DFT results

formula & system & method & remark & site-projected s spin magnetisation (PAW sphere) [electrons] \\
\hline
low-density non-crystalline InGaZnO4 (mass density 5.53 g/cm³) & H atom (neighbours Zn at 1.69 Å (which has 3 O), In at 2.21 Å (5 O); nearest O at 2.69 and 2.71 Å) at an O vacancy holding one H (charge 0; as H on metal; the missing O was bonded to 1 In, 1 Ga and 1 Zn; nearest metals Zn at 1.8 Å, In at 2.4 Å, Ga at 2.8 Å, In at 3.2 Å and Zn at 3.4 Å) & HSE06 on r²SCAN geometries & a learned potential made the glass; it may ionize in a larger cell; this form is never the stable one in HSE06 & 0.006 \\